Computed values

[PBEsol on HSE06 geometries] 2H-aluminium nitride, Mg_Al–Hf_Al pair, charge -1, spin 1/2, about Cs symmetry, nucleus: Al with 4 N at 1.87 to 1.90 Å, 5.27 Å from the atom with the most spin: quadrupole coupling eQVzz/h of ²⁷Al = 2.04 MHz, net spin on the atom (in its Voronoi cell) = 0.010 electrons
[PBEsol on HSE06 geometries] alpha-aluminum(III) oxide (space group R-3c, #167), point defect Mo_Al, charge +2, spin 1/2, about C1 symmetry, nucleus: Al with 6 O at 1.84 to 1.96 Å, 3.32 Å from the atom with the most spin: quadrupole coupling eQVzz/h of ²⁷Al = -1.62 MHz, net spin on the atom (in its Voronoi cell) = 0.006 electrons